Calculated properties

Crystal, Symmetry, observed, Method, G [GPa], E [GPa], Negative ratio of transverse to axial strain, ρ [g/cm³], K [GPa], A^U
Sr6Pt2Au, P-31m, -, r2SCAN, 12.4, 32.4, 0.31, 5.28, 27.9, 0.03
K6CdO4, P63mc, -, r2SCAN, 17.3, 45.1, 0.31, 3.18, 38.8, 0.04
In3PO4, P63, -, r2SCAN, 16.3, 37.8, 0.16, 5.03, 18.0, 0.39
Y2PdPtGa4, Amm2, -, r2SCAN, 57.9, 148, 0.28, 8.60, 111, 0.53
monoclinic AgLaC, C2/m, -, r2SCAN, 20.8, 56.6, 0.36, 6.87, 62.5, 1.5
cubic CuPdMgSi, F-43m, -, r2SCAN, 30.2, 83.9, 0.39, 6.68, 129, 2.1
tetragonal ZnY4Se3, I4/mmm, -, r2SCAN, 44.5, 111, 0.25, 5.63, 74.2, 1.2
cubic SnOsTaLi, F-43m, -, r2SCAN, 88.5, 229, 0.30, 13.1, 188, 0.55
tetragonal Ni3FeY2Ge4, P-4m2, -, r2SCAN, 53.8, 141, 0.31, 7.27, 126, 0.30
tetragonal Sr6Sb3O2, I4/mmm, -, r2SCAN+rVV10, 20.7, 53.7, 0.30, 4.68, 44.8, 1.1
δ-zinc chloride, -, "density 2.98 g/cm³ (δ, calculated from lattice parameters); ZnCl2 (distorted CdI2 type): bulk modulus 45 GPa (high-pressure form)", r2SCAN+rVV10, 9.2, 23.1, 0.26, 3.12, 15.6, 0.63
TiNbGa2, P4/mmm, -, r2SCAN, 67.2, 174, 0.30, 7.35, 144, 2.3
rhombohedral GaCu2RhSc4, R-3m, -, r2SCAN, 46.3, 121, 0.31, 5.75, 104, 0.43
betaII-lithium zinc silicate, -, -, r2SCAN, 52.6, 135, 0.28, 3.54, 101, 0.22
triclinic Sn2FeZnO6, P1, -, r2SCAN+U, 51.4, 139, 0.36, 6.51, 152, 1.7
Ba2Ca3Sb4, P21/c, -, r2SCAN+rVV10, 24.5, 60.0, 0.22, 4.82, 35.8, 0.21
orthorhombic PtYCa, Pnma, -, r2SCAN, 17.4, 47.7, 0.37, 6.88, 59.6, 0.18
orthorhombic Ga4CoTh, Cmcm, -, r2SCAN, 57.1, 146, 0.28, 8.94, 109, 0.30
monoclinic EuB2F8, C2/m, -, r2SCAN, 16.2, 44.0, 0.36, 4.27, 48.7, 17
tetragonal Ni4Sr2GeP3, P4mm, -, r2SCAN, 39.2, 98.3, 0.25, 5.65, 54.9, 2.8
cubic InRh2Mg, Fm-3m, -, r2SCAN, 79.7, 204, 0.28, 9.20, 155, 0.26
Ca2V2O7, C2/m, -, r2SCAN, 31.7, 84.0, 0.32, 3.02, 76.9, 1.6
hexagonal Ga2CuAgO4, P-6m2, -, r2SCAN, 54.3, 147, 0.35, 6.81, 161, 5.0
triclinic C11H11N5O4, P-1, -, r2SCAN+rVV10, 6.0, 16.0, 0.34, 1.61, 13.2, 14
YCu2GaAl, P4/nmm, -, r2SCAN, 44.0, 116, 0.32, 6.14, 105, 0.50
trigonal Fe2MgBa3O9, P-3m1, -, r2SCAN+U, 75.6, 188, 0.24, 6.11, 122, 0.50
rhombohedral Bi2ScCa, R-3m, -, r2SCAN+rVV10, 15.2, 41.3, 0.36, 6.96, 47.3, 7.8
hexagonal indium manganite, P6_3/mmc, -, r2SCAN+U, 69.9, 187, 0.33, 6.22, 189, 0.68
hexagonal GaCdSm, P-62m, -, r2SCAN, 49.5, 121, 0.22, 8.04, 71.7, 0.21
orthorhombic Cu3CoLa2, Pmm2, -, r2SCAN, 11.6, 33.0, 0.42, 7.13, 69.0, 5.5
orthorhombic GaZn3Zr2, Fmmm, -, r2SCAN, 82.8, 201, 0.22, 7.28, 118, 0.19
Y6Co2Zn, Immm, -, r2SCAN, 27.5, 70.2, 0.28, 5.32, 52.4, 0.08